compound, space group, system, theory, remark, result
GaN, -, "N(i), charge 0, Cs symmetry, local vibrational mode: the 2nd highest of 4, mostly of atoms other than the defect's N", r2SCAN, -, share of the mode's kinetic energy (on an N 1.35 Å from the defect's N) 0.87; share of the mode's kinetic energy (on a nearby Ga) 0.03
Si, -, "Al(Si)–F(i), charge 0, C1 symmetry, local vibrational mode: the only one, an asymmetric Si-F-Al stretch", r2SCAN, -, share of the mode's kinetic energy (on the defect's F) 0.77; share of the mode's kinetic energy (on a Si 1.69 Å from the defect's F) 0.19; share of the mode's kinetic energy (on the defect's Al) 0.03; angle of the motion from a ⟨111⟩ direction (for the defect's F) 1 degrees
low quartz (O2Si), -, "C(Si)–P(Si), charge +1, C1 symmetry, local vibrational mode: the 2nd highest of 4", r2SCAN, -, share of the mode's kinetic energy (on the defect's C) 0.66; share of the mode's kinetic energy (on an O 1.29 Å from the defect's C) 0.14; share of the mode's kinetic energy (on an O 1.28 Å from the defect's C) 0.12; share of the mode's kinetic energy (on an O 1.27 Å from the defect's C) 0.04; angle of the motion from the c axis (for the defect's C) 66 degrees
ferroelectric orthorhombic HfO2, -, "Al(Hf)–Si(Hf), charge -3, C1 symmetry, local vibrational mode: the 2nd highest of 2", r2SCAN, may lie within the host's longitudinal optical band, share of the mode's kinetic energy (on an O 1.71 Å from the defect's Si) 0.62; share of the mode's kinetic energy (on the defect's Si) 0.14; share of the mode's kinetic energy (on an O 1.97 Å from the defect's Al) 0.05; share of the mode's kinetic energy (on the defect's Al) 0.03
4H-SiC, P63mc, "interstitial H next to interstitial O, 4H polytype, charge +1, Cs symmetry, local vibrational mode: the 2nd highest of 7, a bend or wag of H across its bond to C", r2SCAN, -, share of the mode's kinetic energy (on the defect's H) 0.92; share of the mode's kinetic energy (on the defect's O) 0.05; share of the mode's kinetic energy (on a C 1.09 Å from the defect's H) 0.03; angle of the motion from the c axis (for the defect's H) 53 degrees
β-N4Si3, "P63/m, #176", "C(Si)–P(Si), charge 0, C1 symmetry, local vibrational mode: the 3rd highest of 4, mostly of atoms other than the defect's P and C, in a phonon gap", r2SCAN, -, "share of the mode's kinetic energy (on an N 1.46 Å from the defect's C, the higher in share of 2 such) 0.39; share of the mode's kinetic energy (on a nearby Si) 0.08; share of the mode's kinetic energy (on an N 1.69 Å from the defect's P, the higher in share of 2 such) 0.07; share of the mode's kinetic energy (on an N 1.69 Å from the defect's P, the lower in share of 2 such) 0.07; share of the mode's kinetic energy (on the defect's P) 0.04; share of the mode's kinetic energy (on an N 1.45 Å from the defect's C) 0.04"